First-principles data

Crystal, Case, Functional, Remark, Result
pristine wurtzite ZnO(10-10), "Mo atom (in ClMoO2; bonded to 2 O and Cl, and to 2 O of the surface) of reacted MoO2Cl2 (split into ClMoO2 (on O and Zn) and Cl (on Zn)), surface coverage 0.75 nm⁻²", r2SCAN ΔSCF on r2SCAN+rVV10 geometries, "not checked against measurements; other products may be lower; less sure, as electrons probably drifted into a level that the hole pulls down; less sure for a transition metal in a compound", core-level Mo 3d5/2 binding-energy shift (relative to Mo bonded to 2 O and 2 Cl in gaseous MoO2Cl2) -2.44 eV; final-state (screening) part of the Mo 3d5/2 shift (relative to Mo bonded to 2 O and 2 Cl in gaseous MoO2Cl2) -1.87 eV
pristine aluminum (111) substrate, "Mo atom (bonded to 6 F) of intact adsorbed MoF6, surface coverage 0.91 nm⁻²", r2SCAN ΔSCF on r2SCAN+rVV10 geometries, "not checked against measurements; at best metastable, as a reacted form is lower; about the mean of a spin-split line; less sure for a transition metal in a compound", "core-level Mo 3d5/2 binding-energy shift (relative to Mo bonded to 6 F in gaseous MoF6, after adding the adsorbate-free surface's work function) -10.35 eV; initial-state part of the Mo 3d5/2 shift (relative to Mo bonded to 6 F in gaseous MoF6, after adding the adsorbate-free surface's work function) -5.66 eV; final-state (screening) part of the Mo 3d5/2 shift (relative to Mo bonded to 6 F in gaseous MoF6, after adding the adsorbate-free surface's work function) -4.69 eV"